Computed values

crystal  symmetry  method  electrons per atom (filled shells, Cu 3d)  band centre from the Fermi level (filled shells, Cu 3d) [eV]  electrons per atom (filled shells, Fe 3d)  band centre from the Fermi level (filled shells, Fe 3d) [eV]  electrons per atom (filled shells, O 2p)  band centre from the Fermi level (filled shells, O 2p) [eV]
CuFe4O20Sr10  #87  r2SCAN+U  9.0  -4.11  5.6  -5.89  5.2  -2.29